Calculated properties

Q: What does DFT (PBE) give for Ca3CdF8 (Cmmm) (-1% uniaxial strain along [001])?
A: The largest Ca–ligand distance in the first coordination shell is 2.395 angstrom and the mean ε$_{trans}$ is 0.342 %.

Task: estimate the DFT (PBE) result for CaCO$_3$ (calcium carbonate) (Pnma) (+1% axial strain in the [001] direction).
Answer: largest Ca–ligand distance in the first coordination shell 2.396 angstrom and mean ε$_{trans}$ -0.366 %